First-principles data

1. 3C-carborundum (space group F-43m), Zn substituting for Si, 3C polytype, charge -1, spin 1/2, about C3v symmetry, nucleus: C with 3 Si at 1.82 to 1.84 Å and 1 Zn at 2.01 Å, 3.36 Å from the atom with the most spin, mean of 3 alike: DFT-HSE06 principal ¹³C hyperfine value (smallest in size) 0.10 MHz, principal ¹³C hyperfine value (middle in size) 0.30 MHz, principal ¹³C hyperfine value (largest in size) 15.3 MHz, core-polarization part of the isotropic ¹³C hyperfine coupling -5.41 MHz